Zr11N12 (#166) by r2SCAN → magnetic moment 0.0 μB/atom
Na2Si7As6 (C2/m) by r2SCAN+rVV10 → magnetic moment 0.0 μB/atom
ordered Zr3Si2Se0.25S0.75 (#2) by LDA → magnetic moment 0.0 μB/atom
Ir6Ba3RbO19 (#4) by r2SCAN → magnetic moment 0.0 μB/atom
MnGaAsF12 (#1) by r2SCAN+U+rVV10 (remark: the magnetic order is undecided) → magnetic moment 0.2 μB/atom
Ti8B16H (P-6m2) by r2SCAN → magnetic moment 0.0 μB/atom
half-Heusler RhScTe by r2SCAN+rVV10 → magnetic moment 0.0 μB/atom
AlLiAs (#164) by r2SCAN → magnetic moment 0.0 μB/atom
Ca2Li2SiTe (#26) by r2SCAN+rVV10 → magnetic moment 0.0 μB/atom
CaY2HfCON2 (P4/nmm) by r2SCAN → magnetic moment 0.0 μB/atom
ZrLa2CaO6 (#4) by r2SCAN → magnetic moment 0.0 μB/atom
CsPd9Ag6S2 (P-3) by r2SCAN (remark: the magnetic order is undecided) → magnetic moment 0.0 μB/atom